Calculated properties

Compound; Space group; Theory; Remark; Formation energy [eV/atom]
HgLi2GeS2Se2; No. 5; HSE06; doubtful: it includes the strain energy of another functional's geometry; -0.79
Al3GaN3As; No. 156; PET-OMAD-S (machine-learned potential); -; -0.75
GaSrP; No. 129; MS-B86bl; -; -0.68
In4GaP2As3; R3m; PBEsol; -; -0.21
Zr2CdN; No. 166; LAK; doubtful: it includes the strain energy of another functional's geometry; -0.98
Sb2S2Se; No. 166; rVV10; -; -0.30
Al4InP3Sb2; No. 160; HSE06; doubtful: it includes the strain energy of another functional's geometry; -0.42
AuCuY2; No. 225; WC; doubtful: it includes the strain energy of another functional's geometry; -0.55
AuMgBa2; No. 123; AM05; -; -0.32
SrLiP; No. 194; SevenNet-l3i5+D3(BJ) (machine-learned potential); -; -1.03
Ti6CN5; R32; HSE06; doubtful; -1.29
RhZrLiGe; No. 216; PET-OMAD-S (machine-learned potential); -; -0.76
BiBaAsB2O7; No. 146; LDA; doubtful: it includes the strain energy of another functional's geometry; -2.41
GeSi5C2; No. 25; HSE06; -; 0.25
MoReTaP3; No. 8; PET-MAD-S 1.6 (machine-learned potential); -; -0.60
Al2Ga2TeSe5; No. 8; MACE-MPA-0+D3(BJ) (machine-learned potential); -; -0.65